| formula | system | theory | remark | absolute IR intensity A per cell (E-field perpendicular to the surface) [km/mol] |
|---|---|---|---|---|
| (101)-oriented alpha-cristobalite SiO2 with 4.9 Q3 Si-OH surface sites per nm² | band of the Si-O stretch of OH bonded to Si (mixed with the bend of OH bonded to Si; motion of the slab's own bonds; the lower in wavenumber of 2 such; 3 modes per cell) at the reacting site before the step Sn-O-H* + HfCl4 → Sn-O-HfCl3* + HCl (earlier: SnCl4 binds at O-H and loses Cl as HCl, then H2O replaces the grafted group's Cl with OH, releasing HCl (three times)), simulation cell of 1.6 nm² | r²SCAN+rVV10 | not checked against measurements | 330 |